| compound | symmetry | system | theory | remark | result |
|---|---|---|---|---|---|
| KNaZrCl6 | I-4 | - | r2SCAN+D3(BJ)-ATM | doubtful | hole mass (harmonic mean over directions) 1.925 m_e |
| GaAl4P4N | P1 | - | LMBJ | - | hole mass (harmonic mean over directions) 0.547 m_e |
| GaAlB2P4 | Amm2 | - | rSCAN | - | hole mass (harmonic mean over directions) 0.276 m_e |
| Li2CuAsS4 | I-42m | - | PBEsol | doubtful | hole mass (harmonic mean over directions) 0.851 m_e |
| LaPdAs | F-43m | - | PBEsol | - | hole mass (harmonic mean over directions) 0.171 m_e; shear modulus (Hill average) 25.70 GPa; Young's modulus (Hill average) 70.70 GPa; elastic constant C11 145.6 GPa; elastic constant C12 68.88 GPa |
| ordered Cd0.75Zn0.25Te | Pmm2 | - | rSCAN | - | hole mass (harmonic mean over directions) 0.217 m_e |
| MgCuP | P6_3mc | - | PBEsol | - | hole mass (harmonic mean over directions) 0.201 m_e; shear modulus (Hill average) 44.19 GPa; Young's modulus (Hill average) 115.1 GPa; energy relative to the F-43m structure -45.03 meV/atom; Poisson's ratio (Hill average) 0.302 |
| Na2TlPSe4 | I-42m | - | HSE12s | doubtful | hole mass (harmonic mean over directions) 0.693 m_e |
| Li4NCl | R-3m | +1% (0001) biaxial strain | LDA | doubtful | hole mass (harmonic mean over directions) 0.959 m_e |
| Pb3MgSnTe5 | R3m | - | SG4 | - | hole mass (harmonic mean over directions) 0.106 m_e |
| YSc2Ga3N6 | P-3m1 | - | WC | - | hole mass (harmonic mean over directions) 0.493 m_e |
| In2GaAl2Sb5 | I-4m2 | - | r2SCAN | - | hole mass (harmonic mean over directions) 0.109 m_e |